DFT results

We ran HSE06 ΔSCF on r²SCAN+rVV10 geometries on a surface Ga atom (bonded to 3 N, and to C of the adsorbate; 0.1 Å above the adsorbate-free surface's top heavy atom) beside reacted AlMe2(OiPr) (split into C4H10AlO (on Ga and N) and CH3 (on Ga)) on GaN(10-10) (clean surface) (adsorbed at an areal density of 1.01/nm²) (remark: its lab check passed, but had no case like this; its calibration, in a metal, may not carry over; other products may be lower) and found that its Ga 2p3/2 core-level binding energy (CLBE, from the surface's pre-adsorption vacuum level, aligned to one measured peak) is 1121.46 eV.
When a H interstitial complexed with an O vacancy in zircon-type ZrSiO<sub>4</sub> (charge -2, spin 1/2, about C1 symmetry, nucleus: Si with 4 O at 1.59 to 1.64 Å, 3.23 Å from the atom with the most spin) is calculated with HSE06 hybrid DFT, the net spin within the atom's Voronoi cell is 0.004 electrons, the site-projected net spin of s character (PAW sphere) is 0.001 electrons, the p-projected spin magnetization within the atom's PAW sphere is 0.002 electrons and the atomic d spin population ρ<sub>d</sub> (PAW sphere) is 0.001 electrons.
We ran RPBE on an ordered alloy with Mo substituting for 1 of 16 W atoms in wolfram (space group Im-3m, No. 229) (uncharged W<sub>15</sub>Mo ordered cell, symmetry Pm-3m) and found that its mean lattice parameter ⟨a⟩ (host-cell basis) is 3.194 angstrom.
When a single adatom of Mo at a step of type A (square microfacet) on Au(111) is calculated with transition-state theory on RPBE with r²SCAN+rVV10's prefactor (remark: the same calculation in r2SCAN+rVV10 missed its lab check on barriers; the adatom is metastable, as it's lower once it enters or rearranges the surface; the prefactor is assumed, and may be tenfold off; only a scale, as the barrier is under 3 kT), the exchange rate per path for step descent at 25 °C is 1.3e+12 s⁻¹, the exchange rate per path for step descent at 100 °C is 1.3e+12 s⁻¹, the exchange rate per path for step descent at 250 °C is 1.3e+12 s⁻¹ and the exchange rate per path for step descent at 400 °C is 1.3e+12 s⁻¹.
When a Sc dopant on a Mg site complexed with an Al dopant on a Mg site in magnesium monoxide (space group Fm-3m, No. 225) (charge +1, spin 1/2, about C2v symmetry, nucleus: O with 5 Mg at 2.03 to 2.12 Å and 1 Sc at 2.20 Å, 2.2 Å from the atom with the most spin, mean of 2 alike) is calculated with r²SCAN on HSE06 geometries (remark: in a test radical the isotropic part was over 25% off the all-electron value), the ¹⁷O isotropic hyperfine coupling constant is -21.0 MHz and the ¹⁷O anisotropic HFCC A<sub>aniso</sub> (A∥ = A<sub>iso</sub> + 2A_aniso) is -4.03 MHz.
When the [001] step on the (110) surface of metallic rhodium (space group Fm-3m, No. 225) (no reconstruction, monolayer-high, from the (430) vicinal surface with 9.3 Å wide terraces) is calculated with LDA on rescaled PBEsol geometries (remark: the same calculation in r2SCAN+rVV10 missed its lab check; not converged with the slab's thickness or the k-mesh), the E<sub>step</sub> per period along the step is 302 meV and the step line energy is 80.4 meV/Å.
When the reaction GeCl4(g) → GeCl3* + Cl* (dissociative adsorption) at two neighbouring atoms of a step's edge (bare Si and bare Si) on stepped Si(001)-(2×1) with nonrebonded SB steps, H-terminated except at the reaction site (lateral cell area of 4.73 nm²) is calculated with r²SCAN+rVV10, the zero-point vibrational energy (ZPVE) correction to the adsorption energy of the reactant before it reacts is 0.01 eV and the ZPE contribution to the overall reaction energy, from the separated reactants to the product is 0.04 eV.
We ran PBEsol + harmonic transition-state theory on rescaled r²SCAN geometries and vibrations on O migration by the interstitial mechanism in Ti2AlN (space group P63/mmc) (in the fastest direction, within the (001) plane, under 1 bar each of H2O and H2, as if the solution stayed dilute and no compound formed) (remark: not checked against measurements; one saddle of the network is mostly a move of host atoms, with an assumed prefactor; beyond the dilute limit, so only a formal value) and found that its log₁₀[Φ/(atoms m⁻¹ s⁻¹)] at 100 °C is 14.1, its log₁₀[Φ/(atoms m⁻¹ s⁻¹)] at 400 °C is 16.9 and its log₁₀[Φ/(atoms m⁻¹ s⁻¹)] at 800 °C is 18.4.
When a freestanding (111) thin film (t = 0.64 nm) of tantalum(III) nitride (space group Fm-3m, No. 225) (5 atomic layers thick, Ta-terminated top and bottom, current in the [1-21] direction at 300 K) is calculated with PBEsol + non-self-consistent spin-orbit coupling on rescaled r²SCAN geometries (remark: not checked against measurements), the ballistic Landauer conductance per unit width at μ − E<sub>F</sub> = -0.2 eV is 4.74 G₀/nm, the ballistic Landauer conductance per unit width at μ − E<sub>F</sub> = -0.1 eV is 4.29 G₀/nm, the ballistic Landauer conductance per unit width at μ − E<sub>F</sub> = +0.1 eV is 6.38 G₀/nm and the ballistic Landauer conductance per unit width at μ − E<sub>F</sub> = +0.2 eV is 7.22 G₀/nm.
When SnSSe on GaSe with the S plane at the interface (S-Sn-Se upward), AbbA CaB stacking (sites labeled bottom to top, uppercase for anions and lowercase for cations, strained to the same lattice parameter) is calculated with rev-vdW-DF2 (remark: not checked against measurements), the potential step ΔV (upper minus lower vacuum) is 240.1 mV, the frequency of the shearing vibration between rigid layers is 15.0 1/cm and the layer-breathing mode (LBM) frequency for rigid layers is 26.7 1/cm.
When a Na dopant on a Ga site in β-gallia (space group C2/m, No. 12) (Ga site with 6 O ligands, mean bond length 2.00 Å, net spin moment 1 μB when the charge is +1 and 0 μB when it is 0) is calculated with HISS (remark: such values missed their lab check), the emission FWHM at 0 K for electron capture in charge state +1 is 0.59 eV.
When SiGe:Cd (F-43m, [Cd] = 1.5×10²¹ cm⁻³, 6.25% of the Ge sublattice) (ordered-alloy model without spin-orbit coupling, periodic arrangement of neutral dopant atoms, undoped bulk r2SCAN cell dimensions) is calculated with HSE06 on r²SCAN geometries (remark: not checked against measurements), the change in energy with doping of the lowest level arising from valence band edge splitting is -0.787 eV, the spectral weight of the lowest VBM-derived level is 23 %, the ΔE on doping of the 2nd-lowest split VBM level is 0.547 eV and the spectral weight of the second-lowest sublevel of the split valence band edge is 73 %.
We ran transition-state theory on r²SCAN+rVV10 on the ligand transfer F* + AlCl2(CH3) → Cl* + AlFCl(CH3), which hands Cl to a top Sn atom (originally bonded to 6 F) on (001) surface of SnF<sub>4</sub> (A = 1.65 nm² per surface cell) (remark: this method missed its lab check on barriers; a higher saddle may lie on the way; the products lie above the transition state) and found that its common logarithm of the elementary-step rate constant in s⁻¹ at 150 °C, referenced to the adsorbed state is 9.1, its common logarithm of the elementary-step rate constant in s⁻¹ at 250 °C, referenced to the adsorbed state is 9.7 and its common logarithm of the elementary-step rate constant in s⁻¹ at 350 °C, referenced to the adsorbed state is 10.2.
We ran HSE06 ΔSCF on r²SCAN+rVV10 geometries on a surface O atom (bonded to 5 La; 3.3 Å below the adsorbate-free surface's top heavy atom) beside reacted Cl2 (split into 2 × Cl (on La)) on (0001) face of hexagonal-phase La<sub>2</sub>O<sub>3</sub> after hydroxylation, with OH at an areal density of 10.0 nm⁻² (adsorbed at an areal density of 0.83/nm²) (remark: its lab check passed, but had no case like this; one of several forms of this termination; the surface is metastable, as it has a lower form; the substrate's O line converged slowly; other products may be lower; a little less sure, as it converged slowly) and found that its XPS chemical shift of O 1s from the substrate component is -0.33 eV.
We ran HSE06 hybrid DFT on a Sn dopant on a Si site complexed with an As dopant on a Si site in quartz (silicon(IV) oxide) (space group P3<sub>2</sub>21, No. 154) (charge 0, spin 1/2, about C1 symmetry, nucleus: O with 1 Si at 1.63 Å and 1 As at 1.83 Å, 1.83 Å from the atom with the most spin) (remark: this charge is never the stable one) and found that its ¹⁷O isotropic hyperfine coupling constant is -138 MHz, its ¹⁷O anisotropic HFCC A<sub>aniso</sub> (A∥ = A<sub>iso</sub> + 2A_aniso) is -37.7 MHz, its ¹⁷O quadrupole coupling constant is -6.16 MHz, its nuclear quadrupole coupling asymmetry η is 0.60, its net spin within the atom's Voronoi cell is 0.220 electrons and its site-projected net spin of s character (PAW sphere) is 0.017 electrons.
We ran r2SCAN meta-GGA on a H interstitial complexed with a Ti dopant on a Hf site in ordered Hf<sub>0.5</sub>Zr<sub>0.5</sub>O<sub>2</sub> (space group Pc, No. 7) (polar orthorhombic phase, Hf and Zr in alternate (001) planes, charge 0, C1 symmetry, local vibrational mode: the 3rd highest of 3, a bend or wag of H across its bond to O) (remark: may lie within the host's longitudinal optical band) and found that its harmonic wavenumber ν̃ is 796 1/cm and its ω<sub>harm</sub> (¹⁶O→¹⁸O, one O at 0.97 Å from defect H) is 793 1/cm.
We ran rev-vdW-DF2 on an ordered monolayer of the thiol C6HF5S (R-SH → RS* + H*, R = pentafluorophenyl, H* on a surface anion) on clean (101) facet of anatase-phase TiO<sub>2</sub> (remark: this kind of calculation missed its lab check) and found that its grafting density σ with minimum energy per molecule (σ = 2.07, 2.58 or 3.45) is 2.58 molecules/nm².
We ran r²SCAN+rVV10 on rev-vdW-DF2 geometries on an ordered monolayer of the aminosilane C22H49NSi (O-H* + R-SiMe2(NMe2) → O-SiMe2R* + HNMe2, R = octadecyl) on hydroxylated monoclinic ZrO<sub>2</sub>(-111) with 4.5 bridging OH per nm² (2.25 molecules/nm², 1 per cell) (remark: not checked against measurements; includes a rearrangement of the surface) and found that its per-molecule reaction energy ΔE<sub>r</sub> (from the uncoated surface and gaseous reactant, ΔE<sub>r</sub> < 0 favorable) is -2.39 eV.
When polar orthorhombic (Pca21) Hf<sub>0.25</sub>Zr<sub>0.75</sub>O<sub>2</sub> with Ga on 12.5% of the cation sites and compensating vacancies on 3.12% of the O sites (σ = 0, Zr<sub>21</sub>Hf<sub>7</sub>Ga<sub>4</sub>O<sub>62</sub> SQS (one configuration), lowest path found for P reversal of 32 f.u., no constraint on the path) is calculated with r²SCAN+rVV10 (remark: not checked against measurements; the polar phase is strongly distorted), the switching barrier E<sub>b</sub> is 68.3 meV per formula unit.
We ran PBEsol ΔSCF on HSE06 geometries on a C atom (bonded to 4 Si at 1.87 to 1.89 Å; 4.9 Å from the defect's centre; 3.9 Å into the 4H-SiC from the interface at the Si face (0001) of 4H-SiC) at interstitial H (charge -1; 7.0 Å into the 4H-SiC from the interface at the C face (000-1) of 4H-SiC) in a stack of SiO<sub>2</sub> on the {0001} faces of 4H-SiC (structural model 3) (remark: atoms' shifts narrowly missed their lab check; one small model of the interface) and found that its C 1s core-level shift (CLS) referenced to the average binding energy inside the 4H-SiC with the defect absent is -0.39 eV, its initial-state contribution to the C 1s core-level shift relative to the mean line position inside defect-free 4H-SiC is -0.42 eV and its C 1s binding energy shift due to final-state effects, relative to the average inside the 4H-SiC with the defect absent is 0.03 eV.
When CH<sub>2</sub>CCHC adsorbed on the (10-11) facet of Ni<sub>2</sub>Al<sub>3</sub> with Al as the terminating layer is calculated with r²SCAN+rVV10//rev-vdW-DF2 (remark: the same calculation in rev-vdW-DF2 missed its lab check), the E<sub>f</sub> (vs. CH<sub>4</sub>(g), H<sub>2</sub>(g)) is 4.70 eV.
When a Zn atom (bonded to 3 O and 1 H; to 4 O without the defect; 1.87 Å from the defect) at an O vacancy holding two H (charge 0; as two H on metals; the missing O was bonded to 1 In and 3 Zn; nearest metals Zn at 1.8 Å, In at 1.9 Å, Zn at 2.0 Å, Zn at 3.2 Å and Zn at 3.2 Å) in low-density non-crystalline InGaZnO<sub>4</sub> (mass density 4.75 g/cm³) is calculated with HSE06 on r²SCAN geometries (remark: such values missed their lab check; a learned potential made the glass; includes a lasting rearrangement of the glass), the nuclear quadrupole coupling constant C_Q of ⁶⁷Zn is -35.6 MHz.
We ran r2SCAN meta-GGA on an O atom (bonded to 3 In; 3.21 Å from the defect) at an O vacancy (charge 0; the missing O was bonded to 3 In and 1 Ga; nearest metals In at 1.7 Å, In at 2.0 Å, Ga at 2.4 Å, In at 2.7 Å and In at 3.6 Å) in non-crystalline In-Ga oxide of metal composition In:Ga = 3:1 (remark: such values missed their lab check; a learned potential made the glass) and found that its ¹⁷O quadrupolar coupling constant C_Q is 5.02 MHz and its asymmetry parameter of the nuclear quadrupole interaction is 0.72.
When the band of the symmetric Mo-F stretch of F bonded to three Mo (3 modes per cell) at the reacting site after the step WF4* → WF3* + F* (earlier: WF6 dissociates at its bond to F, then the fragment gives F to the face) on bare Mo(110) (1.1 nm² cell) is calculated with r²SCAN+rVV10 (remark: the product may have lower forms), the average length of the stretching bonds is 2.176 angstrom and the Cartesian interatomic force constant along the bond is 6.0 eV/Å².
When a bilayer of α-In2Se3-type Ga2Te3 (fourfold side down) in AbBcA BcCaB stacking (atomic planes listed from the bottom, A/B/C for anions and a/b/c for cations) is calculated with rev-vdW-DF2 (remark: not checked against measurements; rough, as the gap is nearly or fully closed; a layer's own planes slip at some shifts, so it may keep its form only by symmetry), the potential step ΔV (upper minus lower vacuum) is -854.3 mV, the frequency of the shearing vibration between rigid layers is 13.7 1/cm and the layer-breathing mode (LBM) frequency for rigid layers is 19.4 1/cm.
When the reaction Ti(CH3)2Cp2* → Ti(CH3)Cp2* + CH3* on Si-terminated C54-TiSi2(111) precovered with 8.8 Cl per nm² (lateral cell area: 1.82 nm²) is calculated with harmonic transition-state theory on rev-vdW-DF2 (remark: this method missed its lab check on clean surfaces' barriers; the barrier may be far too high, as the path may not begin at the reactant's lowest pose; the surface itself rearranges; counts from the reactant's rearranged layer; the top may be too high, as its layer is in a higher form than the reactant's; may include a further rebuilding of the surface; any barrier to entering the layer is left out; no saddle, and the path may rise further; may be too fast, as any rise to the separated fragments isn't counted), the log10 of the reactive sticking coefficient at 300 °C, neglecting site blocking by the layer is -4.8.
When a-In-Ga-Zn-O (In:Ga:Zn = 2:1:1) containing an H_i defect (171-atom model no. 5, E<sub>F</sub> = E<sub>CBM</sub>, chemical potential from ½H<sub>2</sub>) is calculated with r2SCAN meta-GGA (remark: a learned potential made the glass; the activation energy is too high, to judge by measurements), the sum of the lowest formation energy and the long-range migration barrier, charge +1 is -0.06 eV.
When an O atom (bonded to 3 Ga; 3.53 Å from the defect) at an O vacancy (charge +2; the missing O was bonded to 3 Ga; nearest metals Ga at 1.8 Å, Ga at 2.3 Å, Ga at 2.4 Å, Ga at 2.5 Å and In at 3.5 Å) in non-crystalline In-Ga oxide of metal composition In:Ga = 1:5 is calculated with r2SCAN meta-GGA (remark: such values missed their lab check; a learned potential made the glass), the ¹⁷O quadrupolar coupling constant C_Q is 5.22 MHz and the asymmetry parameter of the nuclear quadrupole interaction is 0.30.
When N atom adsorbed on the clean Re(0001) surface (areal density of adsorbates: 0.95 nm⁻²) is calculated with rev-vdW-DF2 (remark: the same calculation in r2SCAN+rVV10 missed its lab check), the adsorbate binding energy E<sub>b</sub> (more negative = stronger binding) is -6.72 eV and the E<sub>ads</sub> (vs. ½ N<sub>2</sub>) is -1.57 eV.
We ran LAK ΔSCF on r²SCAN geometries on an O atom (of a hydroxyl; neighbours Ga at 2.02 Å (which has 5 O), In at 2.14 Å (4 O), In at 2.48 Å (6 O); H at 0.977 Å; 0.98 Å from the defect) at interstitial H (charge -1; as a hydroxyl; nearest metals Ga at 2.5 Å, In at 2.5 Å, In at 2.9 Å, In at 2.9 Å and Ga at 2.9 Å) in non-crystalline In-Ga oxide of metal composition In:Ga = 2:1 (remark: a learned potential made the glass; metals trap two of the electrons, and in HSE06 such forms are almost never as stable as charge +1; includes a lasting rearrangement of the glass; without the cell's charged background, about 0.2 eV higher per unit of positive charge) and found that its E<sub>B</sub>(O 1s) − ⟨E<sub>B</sub>(O 1s, defect-free film)⟩ is 1.77 eV.
When the gas-phase protolysis Ti(CH3)2Cp2 + N2H4 → Ti(NH2NH)(CH3)2Cp + CpH is calculated with transition-state theory with Eckart tunneling on ωB97M-V//ωB97X-D3(BJ) (remark: this method missed its lab check on rates), the log₁₀ of the rate coefficient in cm³ molecule⁻¹ s⁻¹ at 100 °C in the high-pressure limit is -27.1, the log₁₀ of the rate coefficient in cm³ molecule⁻¹ s⁻¹ at 200 °C in the high-pressure limit is -24.4, the log₁₀ of the rate coefficient in cm³ molecule⁻¹ s⁻¹ at 300 °C in the high-pressure limit is -22.6 and the log₁₀ of the rate coefficient in cm³ molecule⁻¹ s⁻¹ at 400 °C in the high-pressure limit is -21.2.
We ran RPBE on Cr-doped Ir Σ5 (310)[001] symmetric tilt grain boundary (fcc) (one segregated atom for every 0.94 nm² of boundary) (remark: the same calculation in r2SCAN missed its lab check) and found that its ΔE<sub>seg</sub> for the most stable segregation site, bulk Ir substitutional reference (negative = attractive) is -0.13 eV.